DFT results

| Formula | Space group | Method | Result |
|---|---|---|---|
| ordered BiI0.5Br2.5 | #1 | rVV10 | bulk modulus B_0 13 GPa |
| FeAlSi | #107 | mTASK | D(E) averaged from about 0.4 eV below to about 0.4 eV above E_F 0.139 states/eV per atom; spin polarization near E_F 90.43 %; largest atomic spin magnetic moment 1.405 μB |